Computed values

LiFePO₄ (Pnma, #62), +1.5% [100] uniaxial strain, lateral dimensions fixed by DFT (PBEsol) (remark: not the ground state) -> average distance from each atom to its closest neighbor 1.698 Å, shortest P nearest-neighbour distance 1.534 Å, longest P–X distance (X = first-shell neighbor) 1.570 Å
LaNi₂P₂ (I4/mmm, #139), strained +2.4% in shear between [110] and [001] by DFT (PBE) -> average distance from each atom to its closest neighbor 2.455 Å, shortest Ni nearest-neighbour distance 2.300 Å, longest Ni–X distance (X = first-shell neighbor) 2.323 Å
HFeSe₂ (Pnnm, #58), +4.5% biaxial strain parallel to (100), zero out-of-plane strain by DFT-LDA -> average distance from each atom to its closest neighbor 1.896 Å, shortest Se nearest-neighbour distance 1.723 Å, longest Se–X distance (X = first-shell neighbor) 1.723 Å
Ti₃V₂C₂N₃ (R3m, #160), strained +5.4% in shear between [0001] and [11̄00] by DFT-LDA -> average distance from each atom to its closest neighbor 2.013 Å, shortest N nearest-neighbour distance 2.002 Å, longest N–X distance (X = first-shell neighbor) 2.149 Å
MgCdTe2 (P-4m2), +2.4% uniaxial strain along [001], other dimensions held by DFT (PBEsol) -> average distance from each atom to its closest neighbor 2.816 Å, shortest Cd nearest-neighbour distance 2.834 Å, longest Cd–X distance (X = first-shell neighbor) 2.834 Å
InI, sheet, +1% uniaxial strain in its plane, at right angles to a shortest lattice vector by DFT (PBE) -> average distance from each atom to its closest neighbor 3.237 Å, thickness excluding van der Waals radii 3.435 Å, shortest In nearest-neighbour distance 3.237 Å, longest In–X distance (X = first-shell neighbor) 3.505 Å, resulting in-plane strain in the transverse direction -0.666 %
VSiC₂ (P6₃mc, #186), -2.25% [11̄00] uniaxial strain, lateral dimensions fixed by DFT (r2SCAN) -> average distance from each atom to its closest neighbor 1.885 Å, shortest Si nearest-neighbour distance 1.854 Å, longest Si–X distance (X = first-shell neighbor) 1.913 Å
Ba3ZrTi2O9 (Pmm2), +2.25% shear strain between [100] and [010] by DFT (r2SCAN) (remark: doubtful: the cell may not be fully relaxed) -> average distance from each atom to its closest neighbor 2.122 Å, shortest O nearest-neighbour distance 1.830 Å, longest O–X distance (X = first-shell neighbor) 2.139 Å
YNbO4 (I41/a), on the lattice of YVO4 by DFT (PBEsol) -> average distance from each atom to its closest neighbor 1.927 Å, average of the 4 shortest interatomic distances from the Nb site 1.861 Å
TaSTe, two-dimensional (2D) nanosheet, in-plane εxx = εyy = +4% by DFT (PBE) -> average distance from each atom to its closest neighbor 2.617 Å, thickness excluding van der Waals radii 3.208 Å, shortest Ta nearest-neighbour distance 2.507 Å, longest Ta–X distance (X = first-shell neighbor) 2.507 Å
ZrSSe, sheet by DFT (r2SCAN) -> average distance from each atom to its closest neighbor 2.612 Å, thickness excluding van der Waals radii 2.994 Å, lattice parameter a 3.750 Å, average of the 6 shortest interatomic distances from the Zr site 2.634 Å
Ge2PBr, sheet, +2% biaxial strain in its plane by DFT (PBEsol) -> average distance from each atom to its closest neighbor 2.482 Å, thickness excluding van der Waals radii 8.365 Å, shortest Br nearest-neighbour distance 2.665 Å, longest Br–X distance (X = first-shell neighbor) 2.665 Å